Simulation summary

According to PBEsol on r2SCAN geometries, an extra aluminum atom in fluorosilicate glass (SiOF) with F content of 7% (charge state q = 0, lowest-energy site per supercell, averaged over supercells) (remark: not checked against measurements; the glass is a bond-switching model) has an E_sol vs. bulk Al of 2.30 eV and an incorporation energy relative to an isolated Al atom of -1.51 eV. According to HSE06-D3(BJ)//r2SCAN+rVV10, the reaction La* + F* + Hdmae(g) → La(dmae)* + HF(g) (dmae = 2-dimethylaminoethoxide) at a top La atom (originally bonded to 9 F) on LaF3 (0001) (in-plane supercell area: 1.33 nm2) (remark: not checked against measurements) has a reaction energy of ligand uptake of -0.33 eV. At the HSE06-D3(BJ)//r2SCAN+rVV10 level, the reaction O-H* + Ru(tmm)(CO)3 → O-Ru(CO)3(tmm·H)* (Ru(tmm)(CO)3 = tricarbonyl(trimethylenemethane)ruthenium) at a full inhibitor layer of (dimethylamino)trimethylsilane (bound by SiMe3(NMe2) + H* → SiC3H9* + C2H7N; 2.5 per nm²) on amorphous Si2N2O with 1.7 NH2, 3.4 OH and 3.4 NH per nm² (1.18 nm² cell) (remark: not checked against measurements; from a constrained structure, not a true saddle; its edge-sharing tetrahedra may be unusually reactive; one patch of a glass that a learned potential made; the slab has a lower form) shows an ETS − E(separated reactants) of 3.45 eV, a ΔE‡ (from the adsorbed state) of 3.92 eV and an ETS(inhibited) − ETS(uninhibited), each at its best site of 3.10 eV. At the a collision-limit estimate on PBE0-D3(BJ) level, the gas-phase reaction [InPh3]2 → 2 InPh3 (remark: not checked against measurements) shows a log10 of an upper bound on the high-pressure rate constant in s⁻¹ at 200 °C of 9.3, a log10 of an upper bound on the high-pressure rate constant in s⁻¹ at 300 °C of 11.1 and a log10 of an upper bound on the high-pressure rate constant in s⁻¹ at 400 °C of 12.5. According to ωB97M(2)//PBE0-D3(BJ), the gas-phase reaction Al(N(CH3)2)2(dmap) → Al(CH3N(CH3)CH2CH(CH2)O)(N(CH3)2) + HN(CH3)2 (dmap: 1-dimethylamino-2-propoxide) (remark: not checked against measurements) has a molar enthalpy of reaction at 298 K of 203.9 kJ/mol. According to detailed balance with unit sticking on optB88-vdW//rev-vdW-DF2, Ni(iPr-dad)2 adsorbed on Al/Ni-terminated NiAl(110) (iPr-dad: 1,4-diisopropyl-1,4-diazabutadiene) (remark: the same calculation in rev-vdW-DF2 missed its lab check on binding energies) has a log10 of the thermal desorption rate constant k_des in s⁻¹ at 200 °C of 4.4, a log10 of the thermal desorption rate constant k_des in s⁻¹ at 300 °C of 6.8 and a log10 of the thermal desorption rate constant k_des in s⁻¹ at 400 °C of 8.5. At the r2SCAN-D4//ωB97X-D3(BJ) level, ion-pair production in the gas phase (e + TaF(NH2) → TaF⁺ + NH2⁻ + e) (remark: not checked against measurements; a ground state's spin is unsure) shows a 0 K thermochemical limit for the reaction of 11.54 eV. According to r2SCAN ΔSCF on HSE06 geometries, a Si atom (bonded to 4 C at 1.80 to 1.92 Å; 1.8 Å from the defect's centre; 1.3 Å into the 4H-SiC from the interface at the C face (000-1) of 4H-SiC) at a C dangling bond (backed by three Si) (charge -1; 0.7 Å into the 4H-SiC from the interface at the C face (000-1) of 4H-SiC) in a stack of SiO2 on the polar faces of 4H-SiC (model 3) (remark: atoms' shifts narrowly missed their lab check; one small model of the interface; the frozen core made Si's shifts 12% too large in test molecules) has a Si 2p core-level shift (CLS) referenced to the average binding energy inside the 4H-SiC with the defect absent of -0.80 eV. According to PBE0-D3(BJ)//ωB97X-D3(BJ), the gas-phase oxidative addition Pt(acac)2 + SiH4 → PtH(SiH3)(acac)2 (acac: acetylacetonate) (remark: the same calculation in ωB97M-V missed its lab check on activation energies) has a 298 K activation enthalpy for the singlet channel measured from the separated-reactant asymptote of 105.0 kJ/mol. At the r2SCAN+rVV10//rev-vdW-DF2 level, the elementary step CH3NC(CH3)NCH* + * → CH3NC(CH3)NC* + H* on Ir(111) (remark: not checked against measurements) shows a reaction energy for separately adsorbed reactants and products of -0.14 eV. At the r2SCAN+rVV10 level, the etch step (*O)3Si(OCH3) + H2O(g) → (*O)3Si(OH) + CH3OH(g) (H2O replacing OCH3) on OH-terminated SiO2(101) (α-cristobalite, single silanols, 4.9 OH nm⁻²) (lateral cell size: 1.63 nm²) shows a ΔZPE‡ (relative to the adsorbed state) of -0.08 eV, a ZPE correction to the transition-state energy relative to the separated reactants of 0.04 eV, a vibrational zero-point correction to ΔE_ads of the unreacted molecule of 0.12 eV and a ΔZPE of reaction (isolated reactants to isolated products) of 0.05 eV. At the G0W0 from r2SCAN + r2SCAN relaxation energies level, a substitutional Ag impurity at the Si site in tetragonal GeSi3 in No. 115 (ordered alloy, Wyckoff position 2g with 2 Si and 2 Ge neighbors at an average distance of 2.38 Å) (remark: less sure for a partly filled d or f shell; not converged with the cell's size; not checked against measurements) shows an ε(0/-) − Ev of 0.68 eV.